Calculated properties

Calculations on the reactant complex of the gas-phase ligand exchange Hf(N(CH3)2)3Cp + Zn(C2H5)2 → Hf(N(CH3)2)2(C2H5)Cp + Zn(N(CH3)2)(C2H5) (2S+1 = 1) with ωB97M-V//ωB97X-D3(BJ) (remark: not checked against measurements) yield an enthalpy at 298 K relative to the separated reactants of -45.0 kJ/mol.
With PBEsol ΔSCF on r2SCAN+rVV10 geometries, we obtain for an N atom (in C8H25HfN4; bonded to H, 2 C and Hf; donating an H bond to O) of reacted Hf(NMe2)4 (turned into C8H25HfN4 (with H from the slab, on O)) on hydroxylated wurtzite ZnO(101̄0), with 3.0 terminal OH, 3.0 bridging OH and 3.0 H₂O per nm² of surface (areal coverage of 0.75 per square nanometer) (remark: not checked against measurements; other products may be lower) a core-level N 1s binding-energy shift (relative to N bonded to 2 C and Hf in gaseous Hf(NMe2)4) of 0.95 eV.
With r2SCAN-D4/SMD//B3LYP-D4 with no outer waters, we obtain for the formation of [RuO(C₂O₄)(H₂O)₃] from [Ru(OH)₄(H₂O)₂] and C₂H₂O₄ in aqueous solution with release of 2 H₂O (ligand, in any protonation state: oxalate) (remark: not checked against measurements, and ωB97M-V/SMD's mean absolute error on binding constants is 9.3 log units) a log10 of the equilibrium constant at 25 °C of 13.2.
Calculations on a Pbcn ZrO₂ (111) slab in vacuum (3 cation layers) (Miller indices referred to a 5.0 × 5.6 × 5.2 Å cell, clean surface) with PBEsol on r2SCAN+rVV10 geometries (remark: not checked against measurements; the Pbcn crystal isn't quite a minimum; it may have no barrier to the lower form; only metastable) yield a surface energy (mean of both faces) of 1.36 J/m², an energy relative to the bulk monoclinic (P21/c) phase of 842.2 meV per cation and a magnitude of the difference between its faces' vacuum levels of 0.41 eV.